First-principles data

crystal  system  theory  d_min(O_ads-Zr_surf) [angstrom]  shortest H···acceptor distance in an O-H···O hydrogen bond from the adsorbate [angstrom]  largest O-H bond length change upon adsorption [angstrom]  largest C-O bond length change upon adsorption [angstrom]
iPrOH adsorbed on bare monoclinic ZrO2(-111)  intact molecule, surface coverage 0.75 nm^-2  r²SCAN+rVV10  2.25  1.53  0.072  0.012